When a surface Hf atom (bonded to 6 O; 0.9 Å below the adsorbate-free surface's top heavy atom) beside reacted HCl (split into Cl (on Hf) and H (on O)) on bare, unpassivated (001) surface of the monoclinic polymorph of HfO₂ (adsorption density 0.95 nm⁻²) is calculated with r²SCAN+rVV10 (remark: the surface is metastable, as it has a lower form; other products may be lower), the shortest Hf–O bond is 2.04 angstrom and the largest bond length d(Hf–O) is 2.24 angstrom.